DFT results

* BiTaO4 in Pnna: r²SCAN with the gap of HSE06, with independent particles imaginary part of the film's refractive index at 365 nm 0.00, index of refraction of the film at 365 nm 2.42
* Ag<sub>2</sub>HgGeTeSe<sub>3</sub> in Cm: r²SCAN+rVV10, with independent particles imaginary part of the film's refractive index at 365 nm 1.24, index of refraction of the film at 365 nm 3.01